{"formula": "a-SiO2 (4.1 OH/nm²)", "case": "loss peak (mostly the O-C stretch of CH3 bonded to O; the lower in wavenumber of 2 such) in the infrared difference spectrum (after less before, reacting groups only, field normal to the surface, 20 cm-1 line width) of the step O-H* + O-Hf(OMe)3* → (O)2Hf(OMe)2* + MeOH (earlier: Hf(OMe)4 monomer binds at O-H and loses OMe as MeOH), 1.5 nm² cell", "xc": "r²SCAN+rVV10", "remark": "not checked against measurements; one small patch, and a learned potential made the glass; the product may have lower forms", "IIR lost per cell (one line of equal height) [km/mol]": 250}
{"formula": "amorphous In-Ga oxide (In:Ga = 1:1)", "case": "O atom (bonded to 3 In and 1 Ga; 3.95 Å from the defect) at an O vacancy holding one H (charge +1; as H on metal; the missing O was bonded to 2 In and 2 Ga; nearest metals Ga at 2.1 Å, In at 2.2 Å, Ga at 2.4 Å, In at 2.9 Å and In at 3.4 Å)", "xc": "HSE06 on r²SCAN geometries", "remark": "such values missed their lab check; a learned potential made the glass; the structure isn't a minimum in HSE06", "¹⁷O QCC (C_Q) [MHz]": -2.29}
{"formula": "HfSiO4", "sg": "I41/amd", "case": "Ti on Hf's site, charge -2, spin 1, about Cs symmetry, nucleus: O with 1 Si at 1.60 Å, 1 Hf at 2.05 Å and 1 Ti at 2.30 Å, 2.3 Å from the atom with the most spin, mean of 2 alike", "xc": "PBEsol on HSE06 geometries", "¹⁷O Fermi contact term [MHz]": -0.79, "anisotropic ¹⁷O hyperfine coupling constant b (A∥ = a + 2b) [MHz]": 0.33, "¹⁷O quadrupolar coupling constant CQ [MHz]": -2.96, "∫(ρ↑ − ρ↓) dV over the atom's Voronoi cell [electrons]": 0.018}
{"formula": "m-hafnia", "case": "complex formed by zirconium at the hafnium position and tantalum at the hafnium position, charge 0, spin 1/2, about C1 symmetry, nucleus: Ta with 7 O at 2.01 to 2.23 Å, part of the defect and with the most spin", "xc": "DD-PBE0 on HSE06 geometries", "remark": "transition-metal guests' couplings missed their lab check; much of the isotropic part may be the PAW potential's error; the PAW potential made test molecules' isotropic parts too large; the orbital term is left out, and may be large; the isotropic part lacks core polarization", "Fermi contact term of the ¹⁸¹Ta hyperfine coupling [MHz]": -535}
{"formula": "cobalt disilicide", "sg": "Fm-3m", "case": "vacancy-assisted hafnium migration, starting from Hf on Co's site and a vacancy of Co, whose lowest pair has Hf moved to Si's site, rich limits set by the pure elements or spontaneous vacancies, ignoring other compounds", "xc": "PBEsol on r²SCAN geometries", "remark": "the same calculation in r2SCAN missed its lab check; a structure wasn't relaxed in its final electronic state; an upper bound; diffusion in real samples may be far faster", "Q with thermal equilibrium vacancies (Co-rich limit) [eV]": 3.97, "Q with thermal equilibrium vacancies (Si-rich limit) [eV]": 2.23}
{"formula": "Sb4/4H-SiC(0001):H (one H on each top-layer Si)", "case": "unreacted with the surface", "xc": "PBEsol", "remark": "the same calculation in r2SCAN+rVV10 missed its lab check", "E(heaped or upright) − E(flat-lying) [eV]": -1.98}
{"formula": "SiCl4* dissociation to SiCl3* + Cl* on the (111) face of Si-terminated NiSi2 carrying 3.5 CH3 per nm²", "case": "1.15 nm² cell", "xc": "RPBE//rev-vdW-DF2", "remark": "the saddle is mainly another motion than the bond's breaking; the reactant is unbound in this method, so this means little", "forward activation barrier from the adsorbed reactant [eV]": 1.49}
{"formula": "ScSi thermal ALD (ScCl3 pulse, then SiH3Cl pulse) on the Sc/Si-terminated (010) face of ScSi, axes c < a < b", "case": "doses: 10 Pa for 2 s then 100 Pa for 10 s, with 5 s purges", "xc": "a mean-field microkinetic model on rev-vdW-DF2 (worse than guessing on published processes)", "remark": "this model missed its lab check; the model has no silicide that is richer in Si; saturation is unsure, as dense layers rebuild the surface; no growth of ScSi; that may be false, as this functional puts deposition too far uphill; growth may be false, as a reactant would probably just condense", "net growth per cycle of scandium at a deposition temperature of 100 °C [atoms/nm²]": 0.00, "net growth per cycle of silicon at a deposition temperature of 100 °C [atoms/nm²]": 0.00, "net growth per cycle of scandium at a deposition temperature of 200 °C [atoms/nm²]": 0.00, "net growth per cycle of silicon at a deposition temperature of 200 °C [atoms/nm²]": 0.00, "net growth per cycle of scandium at a deposition temperature of 300 °C [atoms/nm²]": 0.00, "net growth per cycle of silicon at a deposition temperature of 300 °C [atoms/nm²]": 0.00}